Calculated properties

PBEsol gives the band of the C-C stretch of CH3 bonded to C (mixed with the C-C stretch of CH2 bonded to C and Si; one mode per cell) at the reacting site after the step O-H* + Si(nPr)Cl3 → O-Si(nPr)Cl2* + HCl on amorphous SiO2 with 4.1 OH/nm² (1.5 nm² surface cell) (remark: one small patch, and a learned potential made the glass; the product may have lower forms) an average bond length for the stretching mode of 1.522 Å.